BaYCuS3 in Cmcm, No. 63 / r2SCAN meta-GGA / per-axis rms displacement of Ba atoms from equilibrium at 0 K: 0.041 angstrom / per-axis rms displacement of Y atoms from equilibrium at 0 K: 0.039 angstrom / per-axis rms displacement of Cu atoms from equilibrium at 0 K: 0.052 angstrom / per-axis rms displacement of S atoms from equilibrium at 0 K: 0.051 angstrom
LiSr3RuO6 in R-3c, No. 167 / r2SCAN meta-GGA / u_rms,∥c(O, 298 K): 0.089 angstrom / O RMS displacement ⊥ c at 298 K: 0.088 angstrom